First-principles data

HfOs on InAs(001) | r2SCAN | interface energy 0.72 J/m²
ZrB2 on O-terminated diamond(110) | r2SCAN | interface energy -1.44 J/m²
Ba in contact with α-Ga2O3(0001) | r2SCAN | interface energy -3.62 J/m²
Re3B on O-terminated diamond(001) | r2SCAN | interface energy 0.27 J/m²
YGa2 in contact with O-terminated diamond(110) | r2SCAN | interface energy -2.56 J/m²
PtPb4 on AlAs(001) | r2SCAN | interface energy 0.77 J/m²
ScAs on AlGaN2(000-1) | r2SCAN | interface energy 1.10 J/m²
Zr3In in contact with 4H-SiC(0001) | r2SCAN | interface energy 0.29 J/m²
Ni2In3 on 6H-SiC(000-1) | r2SCAN | interface energy 1.64 J/m²
Dy in contact with GaP(100) | r2SCAN | interface energy -3.96 J/m²
ScIn3 in contact with GaP(100) | r2SCAN | interface energy 0.30 J/m²
Zr3Au on Si(001) | r2SCAN | interface energy -0.45 J/m²